Calculated properties

We ran r2SCAN on a learned potential's paths on vacancy-mediated oxygen self-diffusion in monoclinic LaO4Ta (ion charge: -2, path: the easiest that leads in all three directions) and found that its migration energy for three-dimensional diffusion is 0.99 eV.

We ran r2SCAN on a learned potential's paths on zinc hopping between interstitial positions in Ba3O9Sb2Zn (P63/mmc) (ion charge: 2, path: the easiest that leads in all three directions) and found that its migration energy for three-dimensional diffusion is 0.75 eV.